{"compound": "Li2Ga2Se3S", "space_group": "Cm", "method": "PBE", "calculated band gap [eV]": 0.0}
{"compound": "hafnium chloride (HfCl4)", "space_group": "No. 13", "method": "PBE+D3(BJ)", "calculated band gap [eV]": 4.0}
{"compound": "cobalt nickel silicide (CoNiSi)", "space_group": "No. 194", "method": "LDA", "calculated band gap [eV]": 0.0}
{"compound": "Na2H2SbCl", "space_group": "No. 6", "system": "at 3 gigapascals", "method": "HSE06@PBE", "calculated band gap [eV]": 1.1}
{"compound": "SiSn", "space_group": "Fm-3m", "method": "revTPSS", "calculated band gap [eV]": 0.0}
{"compound": "corundum-type In2O3", "space_group": "No. 167", "system": "biaxially strained by +2% in the (0001) plane", "method": "PBEsol", "calculated band gap [eV]": 0.6, "observed": "unstrained In2O3 (corundum (α), R-3c): optical gap = 3.7 eV"}
{"compound": "TiSi2O6", "space_group": "C2", "system": "+1.5% biaxial strain in the (001) plane", "method": "HSE03", "calculated band gap [eV]": 5.5}
{"compound": "monoclinic Nb6C5", "space_group": "C2/m", "system": "+2.4% biaxial strain in the (001) plane", "method": "optB88-vdW", "calculated band gap [eV]": 0.0, "observed": "unstrained Nb6C5 (phase not stated): band gap = 0 eV (a metal, no gap)"}